Relaxed structures from a DFT study of the gas-phase silylation NiCl2 + SiHCl3 → Ni(SiCl3)Cl + HCl

They can include metastable forms and fragments. Learned potentials proposed many of the starting structures.

The reactants' complex (5 Cl, 1 H, 1 Ni and 1 Si atoms, triplet), relaxed in ωB97X-D3(BJ):
8
pbc="F F F"
Ni 1.44 0.155 1.618
Cl 1.15 0.26 3.702
Cl 2.382 0.073 -0.283
Cl -0.875 0.334 0.939
Si -0.888 -0.037 -1.115
H -0.015 0.919 -1.787
Cl -2.814 0.255 -1.661
Cl -0.38 -1.959 -1.413
